Simulation summary

[ωB97M-V/SMD//B3LYP-D4 with no outer waters] aqueous conversion of [In(C7H6N2)(H2O)5]³⁺ (octahedral, singlet, ligand bound by 1 ring N, protonated at ring N) to [In(C7H6N2)(H2O)6]³⁺ (pentagonal bipyramidal, singlet, ligand bound by 1 ring N, protonated at ring N), balanced by liquid water; ligand, in any protonation state: benzimidazole (remark: not checked against measurements): standard-state Gibbs free energy change (25 °C) = 20.1 kJ mol⁻¹